DFT results

We ran harmonic transition-state theory on rev-vdW-DF2 on the reaction CH3C(CH2)C(CH3)CHO* → CH3C(CH)C(CH3)CHO* + H* on Ru(10-15) (remark: this method missed its lab check on barriers) and found that its log10(k$_{1}$/s⁻¹), forward step, T = 200 °C is 4.9, its log10(k$_{1}$/s⁻¹), forward step, T = 300 °C is 6.4, its log10(k$_{1}$/s⁻¹), forward step, T = 400 °C is 7.4 and its log10 of the backward rate constant in site⁻¹ s⁻¹ at 300 °C and unit coverages is 7.5.

When the reaction AlH(CH3)Br* → Al(CH3)Br* + H* on Al/Sc-terminated Al3Sc(111) is calculated with harmonic transition-state theory on RPBE//rev-vdW-DF2, the log10(k$_{1}$/s⁻¹), forward step, T = 200 °C is 13.0, the log10(k$_{1}$/s⁻¹), forward step, T = 300 °C is 13.1, the log10(k$_{1}$/s⁻¹), forward step, T = 400 °C is 13.1, the log10 of the backward rate constant in site⁻¹ s⁻¹ at 300 °C and unit coverages is 9.4 and the log10 of the reactive sticking coefficient at 300 °C is 0.0.

We ran harmonic transition-state theory on rev-vdW-DF2 on the reaction Hf(N(CH3)2)2* → Hf(CH3NCH2)(N(CH3)2)* + H* on Hf/N-terminated HfN(100) (remark: this method missed its lab check on barriers; the program warned about an electronic state; the barrier may be too low, as DFT didn't follow the whole path) and found that its log10(k$_{1}$/s⁻¹), forward step, T = 200 °C is 8.0, its log10(k$_{1}$/s⁻¹), forward step, T = 300 °C is 8.8, its log10(k$_{1}$/s⁻¹), forward step, T = 400 °C is 9.4 and its log10 of the backward rate constant in site⁻¹ s⁻¹ at 300 °C and unit coverages is 7.5.

We ran harmonic transition-state theory on r2SCAN+rVV10//rev-vdW-DF2 on the reaction Cu(hfac)2* + O* → Cu(CF3C(O)CC(CF3)O)(hfac)* + OH* on Cu(111) (hfac: hexafluoroacetylacetonate) (remark: the same calculation in rev-vdW-DF2 missed its lab check on barriers) and found that its log10 of the forward rate constant in s⁻¹ at 200 °C, per site at unit coverages is 6.7, its log10 of the forward rate constant in s⁻¹ at 300 °C, per site at unit coverages is 7.8, its log10 of the forward rate constant in s⁻¹ at 400 °C, per site at unit coverages is 8.6 and its log10 of the backward rate constant in site⁻¹ s⁻¹ at 300 °C and unit coverages is 3.9.